First-principles data

r²SCAN+rVV10 run on Cu2S3SiTeZn (P1) finished: magnetic moment = 0.00 μB per atom
r2SCAN run on monoclinic NiCo2Se4 (C2/m) finished: magnetic moment = 0.00 μB per atom
r²SCAN+rVV10 run on Ba5Bi2O2 (C2/m) finished: magnetic moment = 0.00 μB per atom
vdW-DF-cx run on Ge2Te3 (P-31m) finished: magnetic moment = 0.00 μB per atom
r2SCAN run on Ni3Si3Y (I4/mmm) finished: magnetic moment = 0.00 μB per atom
r2SCAN run on delafossite-type copper tantalum nitride finished: magnetic moment = 0.00 μB per atom
r2SCAN run on orthorhombic yttrium manganite (Pnma) finished: magnetic moment = 0.00 μB per atom; vs measured: YMnO3 (hexagonal, P63cm): saturation moment per atom = 0.04 μB (in a saturating field, average per Mn over oxygen-deficient strained film on Al2O3 with coexisting ferromagnetic and antiferromagnetic regions, SQUID magnetometry)
r2SCAN run on RhSbTh (F-43m) finished: magnetic moment = 0.00 μB per atom
r²SCAN+U run on NdO3V (P21/m) (remark: 4f moments left out) finished: magnetic moment = 0.00 μB per atom
r2SCAN run on Fe8Ir (I4/mmm) finished: magnetic moment = 2.50 μB per atom
r²SCAN+U run on CeLi2MnO4 (I-4m2) finished: magnetic moment = 0.00 μB per atom
r²SCAN+rVV10 run on Hg2GeSiAs4 (I-4) finished: magnetic moment = 0.00 μB per atom